Calculated properties

## hydroxylated α-Al2O3(0001), with 15.3 bridging OH per nm², ordered monolayer of the aminosilane C6H17NSi (O-H* + R-SiMe2(NMe2) → O-SiMe2R* + HNMe2, R = ethyl), 2.56 molecules per nm², 2 per cell
optB88-vdW on rev-vdW-DF2 geometries results
remark: not checked against measurements
monolayer formation energy per molecule from the uncoated substrate and the vapor (negative values favorable): -0.76 eV

## bare (111)-oriented copper surface, ordered monolayer of the alkyne C12H5F17 (R-C≡CH → RCC* + ½ H2, R = 1H,1H,2H,2H-perfluorodecyl), molecules packed at 2.6 per nm², 1 to a cell
r2SCAN+rVV10 on rev-vdW-DF2 geometries results
remark: not checked against measurements
monolayer formation energy per molecule from the uncoated substrate and the vapor (negative values favorable): -1.65 eV
work function of the unfunctionalized surface: 4.97 eV